Computed values

| Compound | Symmetry | System | Functional | Remark | Result |
|---|---|---|---|---|---|
| a-InGaZnO (In:Ga:Zn = 10:1:1) | - | O atom (bonded to 4 In; 2.50 Å from the defect) at an O vacancy (charge +2; the missing O was bonded to 4 In; nearest metals In at 2.1 Å, In at 2.3 Å, In at 2.7 Å, In at 2.9 Å and In at 3.2 Å) | DFT-r2SCAN | not checked against measurements; a learned potential made the glass; without the cell's charged background, about 0.2 eV higher per unit of positive charge; with the core hole its sign may differ | O 1s binding energy shift in the initial-state approximation, relative to the O mean in the pristine film 0.81 eV; O 1s binding energy shift in the initial-state approximation, relative to the same atom without the defect 0.60 eV |
| trigonal Te | P3121 | interstitial O | DFT-HSE06 | - | closest oxygen–tellurium distance, charge state 0 1.96 Å |
| β-Ga2O3 (C2/m) with H on 2.78% of the O sites (1.6×10²¹ cm⁻³) | - | periodic array of neutral dopants, site beside 3 Ga (1 of them tetrahedral), at the undoped r2SCAN lattice, site symmetry m, no spin-orbit coupling | TASK on r²SCAN geometries | not checked against measurements; another form is close in energy, and other methods may prefer it | penetration of the Fermi level into the conduction band of the impurity-free host with as many electrons in a uniform positive background 1.288 eV |
| the 180° domain wall on (11-20) in wurtzite GaN | - | the armchair inversion boundary, at -3% biaxial strain across the polar axis | DFT-r2SCAN | not checked against measurements | γDW 447 mJ/m²; domain-wall migration barrier per unit area 401.7 mJ/m²; change in polarization across the domain wall 292.7 μC cm⁻² |
| reaction 1/2 [RhCl3]2(g) + 4 AlI3(g) → RhAl(s) + 3 AlClI2(g) + 3 I2(g) | - | - | rev-vdW-DF2 | this method missed its lab check, putting depositions too far uphill | reaction energy from total electronic energies -1.33 eV; Gibbs free energy of reaction at 200 °C and 1 bar partial pressure of each gas -2.16 eV; Gibbs free energy of reaction at 300 °C and 1 bar partial pressure of each gas -2.32 eV; Gibbs free energy of reaction at 400 °C and 1 bar partial pressure of each gas -2.48 eV |
| bare beta-Ga2O3(010) | - | reaction GaCl3(NH3)* + 3 H* (on O) → Ga vacancy holding 3 H + GaCl3(NH3)(g) at a top Ga atom (originally bonded to 3 O), periodic surface cell, 1.37 nm² in area | r²SCAN+rVV10 | not checked against measurements; a state may be metastable; the surface is metastable, as it has a lower form | desorption energy (E_des) of the etch product 3.16 eV |
| the gas-phase reaction SeH(NEtMe) → SeH(NHMe) + C2H4 | - | - | ωB97M-V//PBE0-D3(BJ) | not checked against measurements | reaction enthalpy at 298 K 85.5 kJ mol⁻¹; G(products) − G(reactants) at 298 K and 1 bar 37 kJ mol⁻¹; G(products) − G(reactants) at 500 K and 1 bar 4 kJ mol⁻¹; G(products) − G(reactants) at 700 K and 1 bar -29 kJ mol⁻¹ |
| gas-phase reaction SiMe3(nBu) → SiHMe3 + C4H8 | - | C4H8: 1-butene | transition-state theory on ωB97M(2)//PBE0-D3(BJ) | not checked against measurements | lg(k∞/s⁻¹) at T = 200 °C -27.0; lg(k∞/s⁻¹) at T = 300 °C -19.9; lg(k∞/s⁻¹) at T = 400 °C -14.9 |
| adsorbate-free Al(111) | - | Cl atom (in Cl3Hf; bonded to Hf; one of 3 alike) of the adsorbed product of the step HfCl4 → HfCl3* + Cl*, adsorbate coverage of 0.91 per nm² | r²SCAN+rVV10 | the product may have lower forms | Cl–Hf bond length 2.33 Å; height z (z = 0 at the top heavy atom of the adsorbate-free surface) 3.3 Å |
| atomic H adsorbed on 4H-SiC(000-1), with one H on each top C atom | - | 1.02 adsorbates per nm² | ωB97M-V//r²SCAN+rVV10 | not checked against measurements | adsorption energy, negative when adsorption is favourable 0.03 eV; energy of adsorption from half an isolated H2 molecule 2.39 eV |
| NiSi(010) (clean surface, Pnma indexing, b = shortest axis) | - | Si atom (in C2H6ClSi; bonded to 2 C and Cl, and to Si of the surface) of reacted SiMe2Cl2 (split into C2H6ClSi (on Ni and Si) and Cl (on Si)), adsorbate coverage of 0.89 per nm² | PBEsol ΔSCF on r²SCAN+rVV10 geometries | not checked against measurements; the thin slab distorts; the surface is metastable, as it has a lower form; other products may be lower | core-level Si 2p3/2 binding-energy shift (relative to Si bonded to 2 C and 2 Cl in gaseous SiMe2Cl2, after adding the adsorbate-free surface's work function) -2.63 eV |
| the reaction AlHF* → AlH* + F* on Ru(0001) | - | - | rev-vdW-DF2 | this method missed its lab check | barrier height from the adsorbed reactant to the transition state 1.99 eV |